Computed values

the surface reaction CH3C(CH2)CH2(ads) → tmm(ads) + H(ads) on Mo(111) (tmm: trimethylenemethane) was studied in r2SCAN+rVV10//rev-vdW-DF2 (remark: not checked against measurements), where its reaction energy relative to isolated adsorbed species, without coadsorbate interactions equals -0.50 eV.